hybrid DFT (HSE06) predicts that missing O atom with F added, near the boundary of amorphous La₂O₃ on amorphous SiO₂ (a-La₂O₃ side of interface 1, d = 3.1 Å) (remark: one site in one model; a lower structure may be missing; not checked against measurements) has a binding energy (positive if bound) relative to interstitial F 5.2 Å into the amorphous La2O3 (Fermi level at the VBM of amorphous La2O3) of 0.56 eV and a binding energy (positive if bound) relative to interstitial F 5.2 Å into the amorphous La2O3 (Fermi level at mid-gap of amorphous La2O3) of 0.56 eV. ωB97M-V//ωB97X-D3(BJ) predicts that BH₂CH₃ + H₂ → BH₃ + CH₄ (gas-phase protonolysis) (remark: this method missed its lab check on activation energies) has an activation enthalpy at 298 K (from separated reactants, singlet path) of 74.3 kJ/mol. binary-encounter-Bethe (BEB) theory on Hartree-Fock orbitals with an ωB97M-V threshold predicts that gaseous SnMe2F (name: fluorodimethyltin) (remark: this method missed its lab check) has a peak total electron-impact ionization cross section of 10.2 Å². optB88-vdW//rev-vdW-DF2 predicts that the surface reaction SiHCl₃_ad → SiCl₃_ad + H_ad on Si-terminated Mo₃Si(110) in the presence of 11.8 coadsorbed N per nm² (slab cell with a surface area of 1.35 nm²) (remark: the same calculation in rev-vdW-DF2 missed its lab check on clean surfaces' barriers; the layer has a lower arrangement that the search missed; the surface itself rearranges; counts from the reactant's rearranged layer; may include a further rebuilding of the surface; it binds differently on the clean surface; the clean surface's value is doubtful) has an energy of the transition state less that on the clean surface, both relative to the gas of 0.51 eV. DD-RSH-CAM predicts that Ag on Ti's site in cubic SrTiO3 (Pm-3m) has an emission width at 300 K (electron capture at charge -1) of 0.78 eV. DFT (r2SCAN) gives missing O atom with F added, near the boundary of amorphous Al₂O₃ on amorphous InGaZnO₄ (a-InGaZnO₄ side of interface 1, d = 2.4 Å) (remark: one site in one model; a nearby site is lower; a lower state of another sort isn't counted; a lower structure may be missing; not checked against measurements) a binding energy (positive if bound) relative to interstitial F 6.3 Å into the amorphous InGaZnO4 (Fermi level at the VBM of amorphous InGaZnO4) of 1.96 eV. r2SCAN+rVV10 predicts that a surface Mo atom (bonded to 10 Mo, and to S of the adsorbate; level with the adsorbate-free surface's top heavy atom) beside intact adsorbed SO2 on bare Mo(110) slab (θ = 0.89 nm⁻²) (remark: at best metastable, as a reacted form is lower) has a shortest bond length Mo-Mo of 2.66 Å, a longest bond length Mo-Mo of 3.25 Å and a bond length Mo-S (to the adsorbate) of 2.41 Å. DD-r2SCAN gives the complex formed by a substitutional B dopant and a substitutional Al dopant in diamond cubic Si (total magnetic moment 1 μB for q = -1 and 0 μB for q = -2) (remark: the pair isn't bound at some charges; such barriers missed their lab check, and real ones can be far lower) a classical capture barrier from the configuration-coordinate curves (electron capture at charge -1) of 0.33 eV. DFT (r2SCAN) gives the complex formed by an O interstitial and an Al dopant on a Si site in 4H-SiC (polytype 4H, defect charge +1, positions: Si (4-fold C coordination, 1.88-1.89 Å) and C (4-fold Si coordination, 1.88-1.90 Å)) a Bader charge of Si (mean over 2 atoms 3.0 Å from the defect's centre) of 2.75 e, a Bader charge of C (mean over 2 atoms 3.3 Å from the defect's centre) of -2.72 e, a Bader charge of Si (mean over 2 atoms 3.6 Å from the defect's centre) of 2.75 e, a Bader charge of C (mean over 2 atoms 3.7 Å from the defect's centre) of -2.74 e, a Bader charge of Si (one atom 3.8 Å from the defect's centre) of 2.70 e and a Bader charge of C (mean over 2 atoms 4.3 Å from the defect's centre) of -2.67 e. DFT (r2SCAN) gives a Zn atom (bonded to 4 O; 3.79 Å from the defect) at an O vacancy holding two H (charge 0; as two H on metals; the missing O was bonded to 1 In, 1 Ga and 2 Zn; nearest metals Zn at 1.9 Å, Zn at 2.0 Å, In at 2.2 Å, Ga at 2.3 Å and Ga at 3.6 Å) in amorphous indium gallium zinc oxide with an atomic ratio of In:Ga:Zn = 1:4:1 (remark: not checked against measurements; a learned potential made the glass; includes a lasting rearrangement of the glass; with the core hole its sign may differ) an initial-state Zn 1s binding-energy shift (relative to its element's mean in the defect-free film) of -0.15 eV and an initial-state Zn 1s binding-energy shift (relative to the same atom without the defect) of -0.08 eV. r2SCAN ΔSCF on r2SCAN+rVV10 geometries gives an N atom (bonded to 2 C and Si, and to Ti of the surface) of intact adsorbed SiH3(NMe2) on bare TiN(100) (coverage 0.86 per nm²) (remark: not checked against measurements) an initial-state part of the N 1s shift (relative to N bonded to 2 C and Si in gaseous SiH3(NMe2), after adding the adsorbate-free surface's work function) of 0.65 eV. HSE06 on r2SCAN+rVV10 geometries gives polar orthorhombic (Pca21) Hf₀.₇₅Zr₀.₂₅O₂ with Ca on 6.25% of the cation sites and compensating vacancies on 3.12% of the O sites (σ = 0, Hf₂₃Zr₇Ca₂O₆₂ SQS (one configuration), homogeneous P reversal through Pbcm, O anions traversing the metal planes) a theoretical band gap (at the transition state) of 4.9 eV. HSE06 on r2SCAN+rVV10 geometries gives P21/c ZrO₂ with 6.25% of the cations replaced by Si and 6.25% by Ti (fully relaxed, single Zr₂₈Si₂Ti₂O₆₄ SQS) (remark: not checked against measurements; the monoclinic phase is strongly distorted) a theoretical band gap (counting any defect levels) of 4.7 eV. r2SCAN+rVV10 on r2SCAN geometries predicts that an extra Ti atom in organosilicate glass (SiCOH) with one methyl group to each Si (charge 0, mean over cells) (remark: not checked against measurements; the glass is a bond-switching model; a saddle is unconfirmed; an electronic state is unsure; a lower path may be missing; charge or spin leaves the guest in some cells) has a barrier to migrate 10 Å from its lowest site of 4.08 eV. binary-encounter-Bethe (BEB) theory on Hartree-Fock orbitals with an ωB97M-V threshold predicts that gaseous CoEt(CO)3 (name: tricarbonyl(ethyl)cobalt) (remark: not checked against measurements; its ionization threshold is unsure) has a total electron-impact ionization cross section at 8 eV of 0.0630 Å² and a total electron-impact ionization cross section at 12 eV of 1.03 Å². HISS predicts that B on Si's site with added H near the interface of pseudomorphic Si0.75Ge0.25 on Si(001) (0.7 Å deep in Si₀.₇₅Ge₀.₂₅, measured from interface 1) (remark: one site in one model; not checked against measurements) has a binding energy (positive if bound) relative to a free H atom (Fermi level at the VBM of Si0.75Ge0.25) of 2.29 eV, a binding energy (positive if bound) relative to a free H atom (Fermi level at mid-gap of Si0.75Ge0.25) of 1.71 eV and a binding energy (positive if bound) relative to a free H atom (Fermi level at the CBM of Si0.75Ge0.25) of 1.12 eV. PBEsol ΔSCF on r2SCAN geometries gives an added O atom (bonded to 3 Hf at 2.07 to 2.11 Å; 3.8 Å into the monoclinic HfO2(010) from the electrode's outer plane) at interstitial O (3.8 Å into the monoclinic HfO2(010) from the electrode's outer plane) in a stack of Mo(110)/m-HfO₂(010)/Mo(110) stack with 5.6 extra O atoms per nm² (remark: atoms' shifts narrowly missed their lab check; one small model of the interface; includes a wider rearrangement of the stack; atoms move off their sites; the shift's zero is unsure by a few tenths of an eV) a core-level O 1s binding-energy shift (relative to the mean line 3 to 5.5 Å from the metal in the monoclinic HfO2(010) without the defect) of -0.26 eV, an initial-state part of the O 1s shift (relative to the mean line 3 to 5.5 Å from the metal in the monoclinic HfO2(010) without the defect) of -0.28 eV and a final-state (screening) part of the O 1s shift (relative to the mean line 3 to 5.5 Å from the metal in the monoclinic HfO2(010) without the defect) of 0.02 eV. DFT (r2SCAN) gives cubic Rh (Fm3̄m) (sheared along [11̄0] on (110), cell otherwise free to relax) (remark: run without spin, though a magnetic state lies lower at the highest stress) a volume change (at 1.4% shear strain) of 0.0 %, a volume change (at 3.5% shear strain) of 0.1 %, a volume change (at 7% shear strain) of 0.2 %, a volume change (at 10.5% shear strain) of 0.5 % and a volume change (at 14% shear strain) of 0.8 %. DFT (r2SCAN) gives a Zn atom (bonded to 4 O; to 5 O without the defect; 3.57 Å from the defect) at an O vacancy with one H 2.6 Å away (charge -1; as H on metal; the missing O was bonded to 2 In and 1 Zn; the metals nearest to the vacant site are Zn at 1.7 Å, In at 1.7 Å, In at 1.9 Å, In at 3.2 Å and Zn at 3.7 Å) in amorphous In-Zn oxide (In:Zn = 1:2) (remark: such values missed their lab check; a learned potential made the glass; metals trap two of the electrons, and in HSE06 such forms are almost never as stable as charge +1) a quadrupole coupling C_Q of ⁶⁷Zn of -16.7 MHz and a field-gradient asymmetry η of 0.44. PW6B95-D3(BJ)//ωB97X-D3(BJ) predicts that the gas-phase ligand exchange Ni(allyl)Cp + BCl₃ = NiClCp + BCl₂CH₂CHCH₂ (remark: not checked against measurements; spin-contaminated) has a transition-state enthalpy at 298 K (relative to the separated reactants, singlet path, step 1 of 2) of 33.9 kJ/mol. r2SCAN+rVV10 predicts that the reaction O-Hf(C5H5)(NMe2)2* + H2O → O-Hf(C5H5)(NMe2)(OH)* + HNMe2 (co-reactant's ligand exchange; following O-H* + HfCp(NMe2)3 → O-Hf(C5H5)(NMe2)2* + HNMe2; the grafted Hf is bonded to two O of the surface) on amorphous InGaZnO₄ surface with an OH density of 6.9 nm⁻² (in-plane supercell area 1.16 nm²) (remark: one patch of a glass that a learned potential made) has a zero-point correction to the adsorption energy before reaction of 0.12 eV and a zero-point correction to the reaction energy (from the separated reactants to the separated products) of 0.02 eV. HSE06 on r2SCAN geometries predicts that an O atom (neighbours Zn at 1.92 Å (which has 4 O), Zn at 1.93 Å (4 O), Zn at 2.00 Å (4 O), Zn at 2.03 Å (3 O); 6.33 Å from the defect) at an O vacancy holding one H (charge 0; as H on metal; the missing O was bonded to 2 Ga and 1 Zn; nearest metals Ga at 1.9 Å, Ga at 2.1 Å, Zn at 2.5 Å, Zn at 2.8 Å and Zn at 2.8 Å) in amorphous Ga-Zn oxide (Ga:Zn = 1:5) (remark: a learned potential made the glass; it may ionize in a larger cell; this form is never the stable one in HSE06) has a net s spin on the atom (in its PAW sphere) of 0.008 electrons and a net p spin on the atom (in its PAW sphere) of 0.038 electrons. RPBE on r2SCAN+rVV10 geometries predicts that a shorted capacitor of polar (Pca21) Hf0.5Zr0.5O2 (001) between Mo(001) electrodes (8 cation planes thick, ordered alloy, bcc Mo strained to fit the film, abrupt single-domain model, polarization counted from cubic fluorite) (remark: the same calculation in r2SCAN+rVV10 missed its lab check; the electrode is strained by up to 5.6%; includes any change in the interface's bonding) has a change in the electron barrier on polarization switching (pointing away from the electrode minus toward it) of -0.41 eV. HSE06 on r2SCAN geometries predicts that an O atom (bonded to 2 In and 1 Ga; 3.54 Å from the defect) at interstitial H (charge -1; as H on metal; nearest metals In at 1.9 Å, In at 1.9 Å, Ga at 3.2 Å, Ga at 3.3 Å and Ga at 3.3 Å) in amorphous In-Ga-Zn oxide (In:Ga:Zn = 3:1:1) (remark: such values missed their lab check; a learned potential made the glass; usually not the lowest form at this charge) has a quadrupole coupling C_Q of ¹⁷O of 5.48 MHz.